Computed values

When the gallium-titanium pair (Ga(Hf)–Ti(Hf)) in HfZrO4 in Pc (chemically ordered alloy, most stable configuration at every charge state) is calculated with DD-r2SCAN (remark: not checked against measurements), the lowest principal value of the elastic dipole tensor for q = -1, E_F = E_VBM (positive = expansive) is -8.8 eV, the middle principal elastic dipole moment at charge -1, Fermi level at VBM (sign convention: positive expands the crystal) is -4.4 eV and the largest principal value of the elastic dipole tensor in charge state -1 with the Fermi level at the VBM (positive for lattice expansion) is 2.1 eV.
We ran HSE on Si on Al's site next to Si on Al's site in theta-Al2O3 in C2/m (in its lowest form at each charge) (remark: the pair may not be bound; not checked against measurements) and found that its lowest principal value of the elastic dipole tensor for q = +2, E_F = E_VBM (positive = expansive) is -8.7 eV, its middle principal elastic dipole moment at charge +2, Fermi level at VBM (sign convention: positive expands the crystal) is -3.6 eV and its largest principal value of the elastic dipole tensor in charge state +2 with the Fermi level at the VBM (positive for lattice expansion) is -0.4 eV.
When Mg on Sc's site next to N on O's site in cubic Sc2O3 in Ia-3 (in its lowest form at each charge) is calculated with r²SCAN (remark: the supercell may bias an open shell's anisotropy; not checked against measurements), the lowest principal value of the elastic dipole tensor for q = +2, E_F = E_VBM (positive = expansive) is 0.6 eV, the middle principal elastic dipole moment at charge +2, Fermi level at VBM (sign convention: positive expands the crystal) is 7.5 eV and the largest principal value of the elastic dipole tensor in charge state +2 with the Fermi level at the VBM (positive for lattice expansion) is 9.3 eV.
We ran HSE on the hafnium-vacancy pair (Hf(Si)–V(Si)) in alpha-quartz SiO2 (global-minimum configuration found for each charge state) (remark: depends on the cell's size; not checked against measurements) and found that its algebraically smallest eigenvalue of P_ij, the elastic dipole tensor, in the 0 charge state (positive if the crystal expands) is -6.3 eV, its intermediate eigenvalue of the elastic dipole tensor in charge state 0 (positive for lattice expansion) is 1.9 eV and its highest principal component of the elastic dipole tensor, P_max (charge state 0, positive for expansion of the host) is 4.7 eV.
We ran DD-r2SCAN on the boron-sulfur pair (B(Si)–S(Si)) in c-Si (global-minimum configuration found for each charge state) and found that its algebraically smallest eigenvalue of P_ij, the elastic dipole tensor, in the 0 charge state (positive if the crystal expands) is -12.2 eV, its intermediate eigenvalue of the elastic dipole tensor in charge state 0 (positive for lattice expansion) is -12.2 eV and its highest principal component of the elastic dipole tensor, P_max (charge state 0, positive for expansion of the host) is 1.6 eV.
We ran DD-r2SCAN on the zinc-zinc pair (Zn(In)–Zn(In)) in bixbyite In2O3 (global-minimum configuration found for each charge state) (remark: not checked against measurements) and found that its algebraically smallest eigenvalue of P_ij, the elastic dipole tensor, in the 0 charge state (positive if the crystal expands) is -13.1 eV, its intermediate eigenvalue of the elastic dipole tensor in charge state 0 (positive for lattice expansion) is -7.0 eV and its highest principal component of the elastic dipole tensor, P_max (charge state 0, positive for expansion of the host) is -2.4 eV.
When interstitial silver (Ag(i)) in cubic Y2O3 (in the lowest-energy configuration along its migration path) is calculated with HSE (remark: a rival form or path lies close; not checked against measurements), the lowest principal value of the elastic dipole tensor for q = +1, E_F = E_VBM (positive = expansive) is 8.2 eV, the middle principal elastic dipole moment at charge +1, Fermi level at VBM (sign convention: positive expands the crystal) is 12.7 eV and the largest principal value of the elastic dipole tensor in charge state +1 with the Fermi level at the VBM (positive for lattice expansion) is 12.7 eV.
When the aluminum-aluminum pair (Al(Si)–Al(Si)) in 3C-SiC in F-43m (global-minimum configuration found for each charge state) is calculated with DD-r2SCAN (remark: not checked against measurements), the lowest principal value of the elastic dipole tensor for q = -1, E_F = E_VBM (positive = expansive) is 4.1 eV, the middle principal elastic dipole moment at charge -1, Fermi level at VBM (sign convention: positive expands the crystal) is 14.3 eV and the largest principal value of the elastic dipole tensor in charge state -1 with the Fermi level at the VBM (positive for lattice expansion) is 14.5 eV.
When interstitial chromium (Cr(i)) in wurtzite BeO (in the lowest-energy configuration along its migration path) is calculated with GGA-PBEsol (remark: the supercell may bias an open shell's anisotropy; not checked against measurements), the algebraically smallest eigenvalue of P_ij, the elastic dipole tensor, in the 0 charge state (positive if the crystal expands) is 23.2 eV, the intermediate eigenvalue of the elastic dipole tensor in charge state 0 (positive for lattice expansion) is 23.5 eV and the highest principal component of the elastic dipole tensor, P_max (charge state 0, positive for expansion of the host) is 36.3 eV.
We ran r²SCAN on the carbon-niobium pair (C(O)–Nb(Zr)) in monoclinic ZrO2 in P21/c (global-minimum configuration found for each charge state) (remark: the supercell may bias an open shell's anisotropy; not checked against measurements) and found that its lowest principal value of the elastic dipole tensor for q = -2, E_F = E_VBM (positive = expansive) is 1.8 eV, its middle principal elastic dipole moment at charge -2, Fermi level at VBM (sign convention: positive expands the crystal) is 3.6 eV and its largest principal value of the elastic dipole tensor in charge state -2 with the Fermi level at the VBM (positive for lattice expansion) is 12.0 eV.
When Nb on Ga's site in wurtzite GaN in P63mc (in its lowest form at each charge) is calculated with HSEsol (remark: not checked against measurements), the lowest principal value of the elastic dipole tensor for q = +1, E_F = E_VBM (positive = expansive) is 2.4 eV, the middle principal elastic dipole moment at charge +1, Fermi level at VBM (sign convention: positive expands the crystal) is 8.8 eV and the largest principal value of the elastic dipole tensor in charge state +1 with the Fermi level at the VBM (positive for lattice expansion) is 11.4 eV.
We ran r²SCAN on N on O's site next to Zn on Sn's site in rutile SnO2 in P42/mnm (in its lowest form at each charge) (remark: the supercell may bias an open shell's anisotropy; not checked against measurements) and found that its algebraically smallest eigenvalue of P_ij, the elastic dipole tensor, in the 0 charge state (positive if the crystal expands) is -1.0 eV, its intermediate eigenvalue of the elastic dipole tensor in charge state 0 (positive for lattice expansion) is 5.2 eV and its highest principal component of the elastic dipole tensor, P_max (charge state 0, positive for expansion of the host) is 10.7 eV.